Simulation summary

Compound, Space group, System, Theory, Remark, Ionisation energy [eV]
rutile GeO2, P42/mnm, "(001) surface, 5.8 Å film", PBEsol, -, 8.16
AlGa2P2As, "P3m1, No. 156", "(11-20) surface plane, 5.9 Å film", PBE, -, 5.39
Mg2AsCl, R3m, "(11-20) surface, 8.7 Å film", SCAN, -, 5.48
Sr2KAsI2, "P-6m2, No. 187", "(11-20) surface plane, 6.7 Å film", HSE06@PBE, -, 2.97
zinc-blende cuprous chloride, -, "(110) surface plane, 7.5 Å film", HSE06, -, 6.45
GeSiO4, Pc, "(010) surface, 21.4 Å film", PBE, -, 8.00
hafnium germanate, "I4_1/a, No. 88", "(001) surface plane, 10.4 Å film", PBEsol, -, 7.59
SnHfO4, "Cmmm, No. 65", "(010) surface plane, 13.8 Å film", PBE, -, 7.31
MgFeClI3, -, sheet, LAK, doubtful, 5.37
BiSbSeTe2, "R3m, No. 160", "two-dimensional structure, 2 layers", optB88-vdW, doubtful, 5.27
BiSb3Se3Te3, "Cm, No. 8", "two-dimensional structure, 1 layer", PBE+D3(BJ), doubtful, 4.94
3C-silicon carbide, -, "(110) surface plane, 6.2 Å film, hydrogen-capped", r2SCAN, -, 5.36